First-principles data

At the r2SCAN+U shifted to the HSE06 gap level, Mn$_{3}$TiO$_{6}$ (P1) shows a calculated offset of the absorption onset above the band gap of 0.17 eV, a direct absorption onset at α = 10 μm⁻¹ of 1.63 eV, a direct optical absorption coefficient α at λ = 589 nm of 14 per μm and an ideal solar conversion efficiency of a 0.5 micron thick PV cell without phonon-assisted absorption of 26.6 %.
At the r2SCAN shifted to the HSE06 gap level, HoBe3As3 (R-3) (remark: 4f levels left out) shows a calculated offset of the absorption onset above the band gap of 0.90 eV, a direct absorption onset at α = 10 μm⁻¹ of 2.16 eV, a direct optical absorption coefficient α at λ = 589 nm of 7.8 per μm and an ideal solar conversion efficiency of a 0.5 micron thick PV cell without phonon-assisted absorption of 9.9 %.
According to r2SCAN+rVV10 shifted to the HSE06 gap, AgScP$_{2}$Se$_{6}$ (P$\bar{3}$1c) has a calculated offset of the absorption onset above the band gap of 0.11 eV, a direct absorption onset at α = 10 μm⁻¹ of 2.60 eV, a direct optical absorption coefficient α at λ = 589 nm of 0.00 per μm and an ideal solar conversion efficiency of a 0.5 micron thick PV cell without phonon-assisted absorption of 12.1 %.
According to r2SCAN+rVV10 shifted to the HSE06 gap, Ba$_{6}$Bi$_{4}$O (P4/mnc) has a calculated offset of the absorption onset above the band gap of 0.13 eV, a direct absorption onset at α = 10 μm⁻¹ of 0.69 eV, a direct optical absorption coefficient α at λ = 589 nm of 28 per μm and an ideal solar conversion efficiency of a 0.5 micron thick PV cell without phonon-assisted absorption of 3.5 %.